DFT results

In:HfO2 in the antipolar Pbca phase, 6.25 cation% In, with compensating V_O on 1.56% of O sites, clamped to the polar phase's (111) plane at -2% biaxial strain, in its own lowest orientation, one quasi-random Hf30In2O63 cell | DFT (PBEsol) (remark: not checked against measurements) | smallest pseudocubic lattice constant: 4.970 angstrom | intermediate edge length of the pseudocubic cell: 5.012 angstrom | long-axis lattice parameter of the pseudocubic cell: 5.189 angstrom
polar orthorhombic HfO2 (space group 29) with cation-site Ca at 6.25% and compensating O vacancies on 3.12% of the O sublattice, clamped to the polar phase's (001) plane at 0% biaxial strain, in its own lowest orientation, one quasi-random Hf30Ca2O62 cell | r2SCAN meta-GGA (remark: not checked against measurements) | smallest pseudocubic lattice constant: 5.034 angstrom | intermediate edge length of the pseudocubic cell: 5.100 angstrom | long-axis lattice parameter of the pseudocubic cell: 5.257 angstrom
Gd:HfO2 in the antipolar Pbca phase, 6.25 cation% Gd, with compensating V_O on 1.56% of O sites, clamped to the polar phase's (001) plane at +1% biaxial strain, in its own lowest orientation, one quasi-random Hf30Gd2O63 cell | DFT (PBEsol) (remark: not checked against measurements) | smallest pseudocubic lattice constant: 4.993 angstrom | intermediate edge length of the pseudocubic cell: 5.086 angstrom | long-axis lattice parameter of the pseudocubic cell: 5.299 angstrom
polar orthorhombic HfO2 (space group 29) with cation-site La at 6.25% and compensating O vacancies on 1.56% of the O sublattice, clamped to the polar phase's (001) plane at +2% biaxial strain, in its own lowest orientation, one quasi-random Hf30La2O63 cell | r2SCAN+rVV10 (remark: not checked against measurements) | smallest pseudocubic lattice constant: 4.991 angstrom | intermediate edge length of the pseudocubic cell: 5.144 angstrom | long-axis lattice parameter of the pseudocubic cell: 5.369 angstrom
Al:HfO2 in the antipolar Pbca phase, 12.5 cation% Al, with compensating V_O on 3.12% of O sites, clamped to the polar phase's (001) plane at +2% biaxial strain, in its own lowest orientation, one quasi-random Hf28Al4O62 cell | r2SCAN meta-GGA (remark: not checked against measurements) | smallest pseudocubic lattice constant: 4.901 angstrom | intermediate edge length of the pseudocubic cell: 5.082 angstrom | long-axis lattice parameter of the pseudocubic cell: 5.383 angstrom
(Sc,W)-codoped HfO2 in the non-polar Pbcn phase, with Sc on 12.5% and W on 6.25% of cation sites, stress-free, one quasi-random Hf26Sc4W2O64 cell | DFT-LDA (remark: not checked against measurements) | smallest pseudocubic lattice constant: 4.855 angstrom | intermediate edge length of the pseudocubic cell: 5.140 angstrom | long-axis lattice parameter of the pseudocubic cell: 5.645 angstrom
antipolar Pbca-Hf0.5Zr0.5O2 with 3.12% of the host cations replaced by scandium and 3.12% by phosphorus, stress-free, one quasi-random Hf15Zr15ScPO64 cell | DFT-LDA (remark: not checked against measurements) | smallest pseudocubic lattice constant: 4.963 angstrom | intermediate edge length of the pseudocubic cell: 5.029 angstrom | long-axis lattice parameter of the pseudocubic cell: 5.201 angstrom
antipolar orthorhombic (Pbca) ZrO2 with Be on 3.12% of the cation sites and compensating vacancies on 1.56% of the O sites, clamped to the polar phase's (001) plane at +2% biaxial strain, in its own lowest orientation, one quasi-random Zr31BeO63 cell | r2SCAN meta-GGA (remark: not checked against measurements) | smallest pseudocubic lattice constant: 4.956 angstrom | intermediate edge length of the pseudocubic cell: 5.191 angstrom | long-axis lattice parameter of the pseudocubic cell: 5.391 angstrom
tetragonal HfO2:Sc,V (P42/nmc, 6.25% Sc and 6.25% V relative to all cations), stress-free, one quasi-random Hf28Sc2V2O64 cell | HSE06 hybrid DFT (remark: not checked against measurements; the tetragonal cell is distorted, and is tetragonal only on average) | smallest pseudocubic lattice constant: 5.056 angstrom | intermediate edge length of the pseudocubic cell: 5.067 angstrom | long-axis lattice parameter of the pseudocubic cell: 5.198 angstrom
tetragonal P42/nmc Hf0.75Zr0.25O2 with Gd substituting 12.5% of the cation sites and charge-compensating vacancies on 3.12% of the O sites, stress-free, one quasi-random Hf21Zr7Gd4O62 cell | DFT-LDA (remark: not checked against measurements; nearer to cubic than to tetragonal) | smallest pseudocubic lattice constant: 5.061 angstrom | intermediate edge length of the pseudocubic cell: 5.064 angstrom | long-axis lattice parameter of the pseudocubic cell: 5.080 angstrom
(Sc,Mo)-codoped HfO2 in the non-polar Pbcn phase, with Sc on 12.5% and Mo on 6.25% of cation sites, stress-free, one quasi-random Hf26Sc4Mo2O64 cell | DFT (PBEsol) (remark: not checked against measurements) | smallest pseudocubic lattice constant: 4.883 angstrom | intermediate edge length of the pseudocubic cell: 5.186 angstrom | long-axis lattice parameter of the pseudocubic cell: 5.716 angstrom
polar orthorhombic HfO2 (space group 29) with cation-site Y at 6.25% and compensating O vacancies on 1.56% of the O sublattice, clamped to the polar phase's (001) plane at -2% biaxial strain, in its own lowest orientation, one quasi-random Hf30Y2O63 cell | DFT-LDA (remark: not checked against measurements) | smallest pseudocubic lattice constant: 4.893 angstrom | intermediate edge length of the pseudocubic cell: 5.090 angstrom | long-axis lattice parameter of the pseudocubic cell: 5.217 angstrom
monoclinic (P21/c) Hf0.5Zr0.5O2 with S on 1.56% of the anion sites, stress-free, one quasi-random Hf16Zr16O63S cell | r2SCAN+rVV10 (remark: not checked against measurements) | smallest pseudocubic lattice constant: 5.115 angstrom | intermediate edge length of the pseudocubic cell: 5.242 angstrom | long-axis lattice parameter of the pseudocubic cell: 5.243 angstrom
antipolar Pbca phase of HfO2 with 12.5% of the cations replaced by Y, another 6.25% by Ti and 3.12% of the O atoms removed for charge compensation, stress-free, one quasi-random Hf26Y4Ti2O62 cell | r2SCAN+rVV10 (remark: not checked against measurements) | smallest pseudocubic lattice constant: 5.029 angstrom | intermediate edge length of the pseudocubic cell: 5.095 angstrom | long-axis lattice parameter of the pseudocubic cell: 5.231 angstrom
Zn:ZrO2 in the antipolar Pbca phase, 3.12 cation% Zn, with compensating V_O on 1.56% of O sites, clamped to the polar phase's (001) plane at 0% biaxial strain, in its own lowest orientation, one quasi-random Zr31ZnO63 cell | r2SCAN meta-GGA (remark: not checked against measurements) | smallest pseudocubic lattice constant: 5.049 angstrom | intermediate edge length of the pseudocubic cell: 5.070 angstrom | long-axis lattice parameter of the pseudocubic cell: 5.280 angstrom
polar orthorhombic (Pca21) Hf0.5Zr0.5O2 with Ba on 3.12% of the cation sites and compensating vacancies on 1.56% of the O sites, clamped to the polar phase's (001) plane at +3% biaxial strain, in its own lowest orientation, one quasi-random Zr16Hf15BaO63 cell | r2SCAN+rVV10 (remark: not checked against measurements) | smallest pseudocubic lattice constant: 4.964 angstrom | intermediate edge length of the pseudocubic cell: 5.194 angstrom | long-axis lattice parameter of the pseudocubic cell: 5.430 angstrom